First-principles data

[PBEsol on HSE06 geometries] α-Al2O3 (space group R-3c), Zr on Al's site next to interstitial H, charge +1, spin 1/2, about C1 symmetry, nucleus: Zr with 1 H at 1.93 Å and 6 O at 1.99 to 2.14 Å, part of the defect, 1.93 Å from the atom with the most spin (remark: this charge is never the stable one; the isotropic part lacks core polarization): ⁹¹Zr anisotropic hyperfine coupling constant b (A∥ = a + 2b) = -20.8 MHz
[r²SCAN] amorphous 2:1:3 indium-gallium-zinc oxide, 36 Zn atoms, quenched structure 3, no defects (remark: not checked against measurements; a learned potential made the glass): average initial-state Zn 1s binding energy shift of the 31 atoms coordinated by 4 O, relative to the average over all Zn atoms = -0.02 eV
[r²SCAN with semicore states] a-GaZnO (Ga:Zn = 1:5), O atom (bonded to 2 Ga and 2 Zn at 1.85 to 2.35 Å), quenched structure 4, no defects (remark: such values missed their lab check; a learned potential made the glass; the sign means little, as η is near 1): ¹⁷O quadrupolar coupling constant C_Q = -4.06 MHz
[HSE06 ΔSCF on r²SCAN+rVV10 geometries] bixbyite (Ia-3) In2O3 with a hydroxylated (111) face carrying bridging OH at an areal density of 3.4 nm⁻², F atom (in C5HF6O2; bonded to C; one of 6 alike) of reacted hexafluoroacetylacetone (enol) (split into C5HF6O2 (on In) and H (on O)), adsorbed at a surface density of 0.56 × 10¹⁴ per cm² (remark: its lab check passed, but had no case like this; other products may be lower): E_B(F 1s) (adsorbate-free surface E_vac = 0, calibrated to one experimental line) = 692.61 eV
[DLPNO-CCSD(T)/CBS//B3LYP-D4 plus ωB97M-V/SMD solvation] the aqueous cleavage of the Si-Si bond of SiH3-SiH3 (a cluster model of silicon) by HF, 6 further explicit waters, etchant at 1 mol/L, associative path (remark: this method missed its lab check): ΔG‡ at 25 °C (maximum rise in G from the reactants or any prior minimum) = 103.9 kJ/mol, per-bond log10 TST rate (rate in s⁻¹) for 1 M etchant at T = 25 °C = -5.4
[rev-vdW-DF2 with HSE06 band edges] zinc telluride (space group F-43m), Bi(Te), chemical potentials referenced to the elemental phases (remark: not checked against measurements): formation energy ΔE_f with the Fermi level at the center of the bandgap = 1.53 eV, lowest-formation-energy charge state at midgap = -1 e
[r²SCAN with semicore states] amorphous 3:1:1 indium-gallium-zinc oxide, O atom (bonded to 2 In and 1 Ga at 1.82 to 2.12 Å), quenched structure 7, no defects (remark: such values missed their lab check; a learned potential made the glass): ¹⁷O quadrupolar coupling constant C_Q = 5.37 MHz
[r²SCAN] S diffusion within the Σ5 symmetric tilt grain boundary with (210) boundary plane and [001] tilt axis in fcc Rh (remark: this method missed its lab check): total activation energy for diffusion along [001] = 1.10 eV, total activation energy for diffusion along [1-20] = 1.48 eV, activation energy in the easiest direction minus the bulk value = -1.07 eV, E_a,gb(min) − E_a,bulk + ΔE_seg = -2.87 eV
[HSE06 band edges on the r²SCAN+rVV10 line-up] shorted metal-ferroelectric-metal structure of Pca2_1 Hf0.5Zr0.5O2(001) with Ta-terminated TaN(111) as top and bottom electrodes, cation-ordered alloy, 8 cation planes thick, rocksalt TaN coherently strained to the film, sharp interfaces, no domain walls, P with respect to cubic fluorite, oxygen excess of 1/2 per outermost cation at the upper interface, P away from that interface (remark: this method missed its lab check; an electrode reconstructed): E_C − E_F at the interface that the polarisation points away from = 1.13 eV, φ_Bn at the interface where P points from the film into the electrode = 2.22 eV, Schottky barrier for holes Φ_Bp (P away from the contact) = 4.66 eV, Φ_p (P pointing toward the interface) = 3.57 eV
[HSE] diamond cubic silicon, (Au(Si)–Se(Si)) defect complex, charge +2, spin 1/2, about Cs symmetry, nucleus: Si with 4 Si at 2.35 to 2.36 Å, 3.76 Å from the atom with the most spin, mean of 2 alike (remark: the isotropic part lacks core polarization): smallest-magnitude principal value of the ²⁹Si hyperfine tensor = -11.2 MHz, ²⁹Si A-tensor principal component of second-largest magnitude = -11.8 MHz, ²⁹Si principal hyperfine coupling constant of largest magnitude = -26.0 MHz
[r²SCAN] amorphous 1:4:1 indium-gallium-zinc oxide, In atom (bonded to 5 O; to 4 O without the defect; 3.30 Å from the defect) at interstitial H (charge +1; as a hydroxyl; nearest metals Ga at 2.4 Å, Ga at 2.6 Å, In at 2.6 Å, Zn at 2.8 Å and In at 3.3 Å) (remark: not checked against measurements; a learned potential made the glass; includes a lasting rearrangement of the glass; without the cell's charged background, about 0.2 eV higher per unit of positive charge; with the core hole its sign may differ): initial-state chemical shift of the In 1s binding energy from its mean in the defect-free film = 0.22 eV, initial-state In 1s core-level shift (CLS) from the same atom's binding energy in the pristine structure = 0.01 eV
[harmonic transition-state theory on rev-vdW-DF2] bond-breaking step AlH(CH3)Cl* → AlHCl* + CH3* on η2-CuAl(001) (b < c < a) terminated in Al/Cu (remark: this method missed its lab check on barriers): log10 of the forward rate constant in s⁻¹ at 200 °C = 5.0, log10 of the forward rate constant in s⁻¹ at 300 °C = 6.3, log10 of the forward rate constant in s⁻¹ at 400 °C = 7.3, common logarithm of the rate constant of the back reaction in s⁻¹ per site, at 300 °C and unit coverages = 7.2, log10 γ at 300 °C, γ = reaction probability per gas-surface collision = 0.0
[HSE06+D3(BJ)] O vacancy near the interface between amorphous Al2O3 and monolayer WSe2, Al2O3 on top, distance from interface 1 into the amorphous Al2O3: 1.7 Å (remark: one site in one model; one charge is only metastable; this method missed its lab check): trap level E_t(+1/0) measured from E_V of the WSe2 monolayer = -0.08 eV
[r²SCAN ΔSCF] 4H-silicon carbide, (P(Si)–Sc(Si)) defect complex, 4H polytype, charge 0, on the Si site with 4 C at 1.88 to 1.89 Å, atom: P with 4 C at 1.75 to 1.83 Å, part of the defect (remark: such values missed their lab check, which had only other elements): P 2p BE shift referenced to the phosphorus-on-silicon defect with charge +1 = -0.52 eV, initial-state component of the P 2p XPS chemical shift, referenced to phosphorus substituting for silicon in the +1 charge state = -0.54 eV, final-state component of the P 2p CLS (vs. P_Si with q = +1) = 0.02 eV
[RPBE//rev-vdW-DF2] *Mo(CH2CHCH2)4 → *Mo(CH2CHCH2)3(CH2CHCH) + *H on Mo(110) predosed with oxygen to 11.4 atoms nm⁻², supercell area of 1.75 nm² (remark: the layer has a lower arrangement that the search missed; the layer rearranges into a higher form than its reference, and a lower one may exist; a lower path may have been missed; the reactant is unbound in this method, so this means little): activation energy (E_a) relative to the adsorbed reactant state = 1.88 eV
[PBEsol on r²SCAN geometries] rhodium aluminide (space group Pm-3m), vacancy-mediated antimony diffusion, at an Al lattice site with a paired Al vacancy, rich limits bounded by the pure elements or by spontaneously forming vacancies, no competing compounds included (remark: the same calculation in r2SCAN missed its lab check; an upper bound; diffusion in real samples may be far faster): activation energy for diffusion including vacancy formation in the rhodium-rich limit = 1.63 eV, activation energy for diffusion including vacancy formation in the aluminum-rich limit = 3.56 eV
[a collision-limit estimate on ωB97M-V//PBE0-D3(BJ)] gas-phase reaction AlMeCl2(NCMe) → AlMeCl2 + MeCN, NCMe: acetonitrile (remark: not checked against measurements): upper-limit estimate of log10(k_∞ / s⁻¹) at T = 200 °C = 6.9, upper-limit estimate of log10(k_∞ / s⁻¹) at T = 300 °C = 8.7, upper-limit estimate of log10(k_∞ / s⁻¹) at T = 400 °C = 10.0
[r²SCAN+rVV10] ZrCl4 on the clean diamond(100)-(2×1) surface with symmetric dimers, molecularly adsorbed at 0.99 per nm² (remark: partly dissociated, with a bond stretched by over 18%): total Bader charge summed over the adsorbate atoms, net of nuclear charge = 0.37 e, ΔE_vac on adsorption = -0.02 eV
[r²SCAN] a-GaZnO (Ga:Zn = 1:1), O atom (neighbours Ga at 1.92 Å (which has 4 O), Ga at 1.92 Å (4 O), Zn at 2.04 Å (5 O), Zn at 2.08 Å (4 O)), quenched structure 3, no defects (remark: not checked against measurements; a learned potential made the glass): initial-state chemical shift of the O 1s binding energy from its mean in the defect-free film = 0.51 eV
[r²SCAN+rVV10//rev-vdW-DF2] H* + Ni(CH2CHCH2)2* → CH3CHCH2* + Ni(CH2CHCH2)* on Al-terminated NiAl(100) (remark: the same calculation in rev-vdW-DF2 missed its lab check; only an estimate, as no saddle converged): barrier height from the separately adsorbed reactants = 1.16 eV
[DD-r²SCAN] wurtzite aluminum nitride, (Ga(Al)–Hf(Al)) defect complex, lowest-energy configuration for each charge state (remark: not checked against measurements): trap level E_t − E_v (+/0) = 5.45 eV, dε(+1/0)/dP, referenced to the VBM = 10 meV/GPa, pressure coefficient of E_C − ε(+1/0) = 33 meV/GPa
[rev-vdW-DF2] H adatom on Al/Co-terminated CoAl(110) with 3.3 CH2CHCH2 per nm² preadsorbed, supercell area of 0.91 nm²: minimum adsorbate–surface H–Co distance = 1.70 Å, minimum adsorbate–surface H–Al distance = 2.02 Å
[rev-vdW-DF2//r²SCAN+rVV10] bare CoO(100), reaction Co* + 2 Hacnac(g) → Co vacancy holding 2 H + Co(acnac)2(g) (acnac = 4-iminopent-2-en-2-olate) at a top Co atom (originally bonded to 5 O), 1.42 nm² cell (remark: r2SCAN+rVV10 missed its lab check on which materials etch; a structure isn't fully relaxed; another spin state is close in energy; its electronic state is in doubt): energy change of the overall reaction per etched atom = -1.70 eV
[r²SCAN+rVV10] hydroxylated rutile SnO2(110) (4.7 terminal OH nm⁻², 4.7 bridging OH nm⁻²), reaction O-H* + O-GaEt2* → (O)2GaEt* + C2H6 (later ligand exchange; following O-H* + GaEt3 → O-GaEt2* + C2H6; the grafted Ga is bonded to one O and one OH of the surface), 1.29 nm² supercell (remark: not checked against measurements; other bonds change too; sensitive to the slab's thickness): reaction energy ΔE_r to the isolated products = 0.65 eV, reaction energy to the adsorbed products, before desorption = 0.53 eV, energy of desorption of the gaseous product = 0.12 eV